interstitial H in amorphous In-Hf oxide (In:Hf = 5:1), charge +1, as a hydroxyl whose O is bonded to In at 2.22 Å, In at 2.40 Å, Hf at 2.43 Å, with the next O 1.82 Å from H / r2SCAN (remark: a learned potential made the glass; this method's wavenumbers just missed their lab check) / O-H stretching vibration wavenumber without anharmonic correction: 3365 1/cm / O-H bond length: 0.985 angstrom / Bader atomic charge of H: 0.60 e
interstitial hydrogen in amorphous indium germanium oxide (In:Ge = 5:1), charge -1, hydroxyl O bonded to In at 2.21, 2.21 and 2.27 Å, next O at 1.48 Å from H / r2SCAN (remark: a learned potential made the glass; this method's wavenumbers just missed their lab check) / O-H stretching vibration wavenumber without anharmonic correction: 2339 1/cm / O-H bond length: 1.038 angstrom / Bader atomic charge of H: 0.62 e
H_i in a-InGaSnZnO (In:Ga:Sn:Zn = 2:1:1:2), in charge state +1, bonded as H–O(Zn)(In)2 with O–Zn 2.10 Å and O–In 2.15, 2.22 Å, next O 1.95 Å from H / r2SCAN (remark: a learned potential made the glass; this method's wavenumbers just missed their lab check) / O-H stretching vibration wavenumber without anharmonic correction: 3431 1/cm / O-H bond length: 0.982 angstrom / Bader atomic charge of H: 0.63 e
interstitial hydrogen in amorphous indium silicon oxide (In:Si = 14:1), charge +1, hydroxyl O bonded to In at 2.17, 2.17 and 2.19 Å, next O at 1.53 Å from H / r2SCAN (remark: a learned potential made the glass; this method's wavenumbers just missed their lab check) / O-H stretching vibration wavenumber without anharmonic correction: 2800 1/cm / O-H bond length: 1.012 angstrom / Bader atomic charge of H: 0.65 e
interstitial hydrogen in amorphous indium tin oxide (In:Sn = 9:1), charge +1, hydroxyl O bonded to In at 2.21, 2.23 and 2.25 Å, next O at 1.99 Å from H / r2SCAN (remark: a learned potential made the glass; this method's wavenumbers just missed their lab check) / O-H stretching vibration wavenumber without anharmonic correction: 3449 1/cm / O-H bond length: 0.979 angstrom / Bader atomic charge of H: 0.59 e
interstitial H in amorphous In-Si-Zn-O with an In:Si:Zn atomic ratio of 3:1:2, in charge state +1, bonded as H–O(Zn)(In)2 with O–Zn 1.98 Å and O–In 2.18, 2.18 Å, next O 1.78 Å from H / r2SCAN (remark: a learned potential made the glass; this method's wavenumbers just missed their lab check) / O-H stretching vibration wavenumber without anharmonic correction: 3288 1/cm / O-H bond length: 0.986 angstrom / Bader atomic charge of H: 0.60 e
interstitial H in amorphous SnO2, charge +1, as a hydroxyl whose O is bonded to Sn at 2.04 Å, Sn at 2.08 Å, with the next O 1.69 Å from H / r2SCAN (remark: a learned potential made the glass; this method's wavenumbers just missed their lab check) / O-H stretching vibration wavenumber without anharmonic correction: 3050 1/cm / O-H bond length: 0.998 angstrom / Bader atomic charge of H: 0.64 e
interstitial hydrogen in amorphous indium tin oxide (In:Sn = 5:1), charge +1, hydroxyl O bonded to In at 2.12, 2.19 and 2.63 Å, next O at 1.51 Å from H / r2SCAN (remark: a learned potential made the glass; this method's wavenumbers just missed their lab check) / O-H stretching vibration wavenumber without anharmonic correction: 2610 1/cm / O-H bond length: 1.021 angstrom / Bader atomic charge of H: 0.63 e
interstitial hydrogen in amorphous indium tin oxide (In:Sn = 1:1), hydroxyl O bridging two In at 2.10 and 2.35 Å and one Sn at 2.34 Å, 1.92 Å between H and the next-closest O, defect in the +1 state / r2SCAN (remark: a learned potential made the glass; this method's wavenumbers just missed their lab check) / O-H stretching vibration wavenumber without anharmonic correction: 3586 1/cm / O-H bond length: 0.974 angstrom / Bader atomic charge of H: 0.61 e
interstitial H in amorphous In-Ga-Sn oxide (In:Ga:Sn = 4:1:1), charge -1, as a hydroxyl whose O is bonded to Sn at 2.18 Å, In at 2.28 Å, In at 2.58 Å, with the next O 2.12 Å from H / r2SCAN (remark: a learned potential made the glass; this method's wavenumbers just missed their lab check) / O-H stretching vibration wavenumber without anharmonic correction: 3647 1/cm / O-H bond length: 0.971 angstrom / Bader atomic charge of H: 0.59 e
interstitial H in amorphous In-Si oxide (In:Si = 5:1), charge -1, as a hydroxyl whose O is bonded to In at 2.22 Å, In at 2.26 Å, In at 2.39 Å, with the next O 1.76 Å from H / r2SCAN (remark: a learned potential made the glass; this method's wavenumbers just missed their lab check) / O-H stretching vibration wavenumber without anharmonic correction: 3406 1/cm / O-H bond length: 0.981 angstrom / Bader atomic charge of H: 0.61 e